Computed values

We ran GGA-PBEsol on N substituting for Co in an off-center position in cobalt monosilicide (P2_13) (remark: not checked against measurements) and found that its formation energy relative to that of N's most stable site (extreme Co-rich limit, where a native defect costs no energy) is 1.96 eV, its formation energy relative to that of N's most stable site (extreme Si-rich limit, where a native defect costs no energy) is 0.00 eV and its formation energy relative to that of N's most stable site (chemical potentials midway between their two extremes) is 0.16 eV.